At the HSE06 level, monoclinic Ti12O23(O2) in Cm, no. 8 shows a calculated energy band gap of 3.91 eV.
At the r2SCAN level, ferrous pseudobrookite (iron dititanate) shows a formation energy per atom of -2.84 eV per atom.
At the r2SCAN+rVV10 level, the (10-11) surface of Sc2ZrN2 in P-3m1 shows a specific surface energy of 1.93 J/m².
According to r2SCAN, a (101)-oriented orthorhombic NbTcO4 surface in Pbcn, no. 60 has a specific surface energy of 1.42 J/m².
At the r2SCAN level, orthorhombic Cu2PtI3 in Imm2, no. 44 shows a formation energy per atom of 0.06 eV per atom.
According to r2SCAN+D4, triclinic Li4Pt(C6H4O2N)(C6H4O3N)3·4H2O in P1, no. 1 has a calculated energy band gap of 1.81 eV.
According to r2SCAN, monoclinic Ti4Sn2O9 in C2, no. 5 has a density ρ of 4.43 g/cm^3, a formation energy ΔEcp relative to the most competing phases of 107 meV atom⁻¹ and an atomization energy per atom of 6.13 eV per atom.
According to G₀W₀@r2SCAN, orthorhombic KLiBa2Th4CO3F12 in Cmmm, no. 65 has a calculated G0W0 band gap of 5.08 eV.
At the r2SCAN+rVV10 level, La2Th2O7 in Fd-3m shows a G of 65 GPa and a modulus of elasticity in tension of 168 GPa.
At the BEEF-vdW, on RPBE's structures level, the (0001) surface of VIr3 in P63/mmc (slab: large) shows an E_ads(O) from BEEF-vdW of -0.43 eV, a BEEF-vdW adsorption energy of CO of -1.98 eV and a BEEF-vdW adsorption energy difference E_ads(O) − E_ads(CO) of 1.55 eV.
According to HSE06+D3, AgBe2GaTe4 in I-4 has a calculated smallest direct band-gap energy Eg,dir of 1.76 eV, a calculated SOC-corrected band gap of 1.34 eV, a density ρ of 5.90 g/cm^3 and a formation energy ΔEcp relative to the most competing phases of 30 meV atom⁻¹.
At the r2SCAN level, Sc3B4Sb in P-6m2 shows a G of 117 GPa and a modulus of elasticity in tension of 277 GPa.
At the LDA level, hexagonal Ni3Ge2Sb in P6/mmm, no. 191 shows a density ρ of 8.60 g/cm^3, a formation energy ΔEcp relative to the most competing phases of 89 meV atom⁻¹ and an electronic DOS g(EF) of 0.57 per eV per atom.
According to HSE06, Ba2GeS4 in Pnma has a calculated energy band gap of 3.39 eV.
According to r2SCAN+U, trigonal Na2V(PO4)2 in P-3, no. 147 (element: O) has an E_f(V_O) at the surface of 4.39 eV.
At the r2SCAN level, a Cu_i center in orthorhombic aluminum chromate in Pbcn, no. 60 shows a binding energy of an extra copper atom to the host lattice of -0.11 eV, a volume occupied by a single inserted Cu atom of -11.2 Å³ and a net spin moment change of the simulation cell after inserting one copper atom of 1 μB.